First-principles data

Task: estimate the r2SCAN with spin-orbit coupling result for CdGa₄Sb₄Se [Imm2].
Answer: r2SCAN spin splitting at the conduction band minimum 29 meV, coefficient of the k-linear term in the conduction-band-edge spin splitting calculated with r2SCAN 3.02 eV Å, proportion of Rashba-type spin texture at the CB edge calculated with r²SCAN 67 %, uniaxial spin fraction at the CB edge (r2SCAN) 97 %, overall weight of one spin axis in the CB-edge spin texture with the r2SCAN meta-GGA 96 % and valley splitting energy at the top of the valence band with the r2SCAN meta-GGA 0.000 meV